Simulation summary

Pb2AgCuS2F2 (P-4m2) by LAK => directional harmonic mean hole mass ⟨1/mh*⟩⁻¹ 1.221 m₀
Rb2MgHgF6 (#225) by r²SCAN (remark: doubtful) => directional harmonic mean hole mass ⟨1/mh*⟩⁻¹ 4.168 m₀